Simulation summary

[RPBE ΔSCF on r2SCAN+rVV10 geometries] clean (110)-oriented RuAl surface, surface Ru atom (bonded to 6 Al and 4 Ru, and to Cl of the adsorbate; 0.1 Å above the adsorbate-free surface's top heavy atom; one of 4 alike) beside reacted Cl2 (split into 2 × Cl (on Al and Ru)), adsorbed at an areal density of 1.00/nm² (remark: its lab check passed, but had no case like this; other products may be lower): Ru 3d5/2 binding energy shift relative to the substrate peak = -0.02 eV